Calculated properties

[rev-vdW-DF2 + harmonic transition-state theory] inward diffusion of F at the Si-terminated hexagonal MoSi2(10-11) surface, the most weakly bound atom of an adsorbed layer of 5.6 F atoms/nm² (4 per cell), with the others left on the surface, from its most stable site on the surface to that up to 2.15 Å deep (remark: not checked against measurements; rough, as the saddle is mainly a motion of other atoms; the saddle leads to a state with another adatom moved): common logarithm of the first-order rate constant (s⁻¹) at 200 °C = -39.1, common logarithm of the first-order rate constant (s⁻¹) at 300 °C = -30.1, common logarithm of the first-order rate constant (s⁻¹) at 400 °C = -23.8
[BEEF-vdW + harmonic transition-state theory on rescaled rev-vdW-DF2 geometries and vibrations] N out-diffusion at the Mo(100) surface, initial state: most stable subsurface site down to 2.15 Å, final state: most stable surface site, 1.3 N atoms nm⁻² (remark: the same calculation in rev-vdW-DF2 missed its lab check; run without spin, though it may be magnetic): common logarithm of the first-order rate constant (s⁻¹) at 200 °C = -5.8, common logarithm of the first-order rate constant (s⁻¹) at 300 °C = -2.5, common logarithm of the first-order rate constant (s⁻¹) at 400 °C = -0.2